compound; space group; functional; volume [Å³/atom]
LiBeBN2; Cmme; r2SCAN meta-GGA; 9.9
Nd2Zn4Sb2As3; R-3m; r2SCAN meta-GGA; 24.6
Ag2GaBS4; I-4; r2SCAN meta-GGA; 18.8
CsBaTaO4; Pnma; HSEsol; 19.5
tetragonal Ta2NiSe; P4/nmm, no. 129; r2SCAN+rVV10; 16.9
CuNiO2; I41/amd; r2SCAN+U; 9.2
tetragonal TiCuGeSb; P4/nmm, no. 129; r2SCAN+rVV10; 17.0
tetragonal Li2Ni4TeO8; I4/mmm, no. 139; r2SCAN+U; 9.9